First-principles data

crystal & case & method & remark & (+2/0) charge transition level above the VBM of 4H-SiC [eV] \\
\hline
interstitial O near the interface of SiO2 on the polar faces of 4H-SiC & 0.6 Å into the amorphous SiO2 from interface 2, the C face, (000-1), of 4H-SiC against SiO2, bonded to 1 C + 2 Si at charge +2, bonded to 2 Si at charge -2 & r2SCAN meta-GGA & one site in one model; one charge is only metastable; its depth differs with its charge; the same calculation in HSE06 missed its lab check & -0.54 \\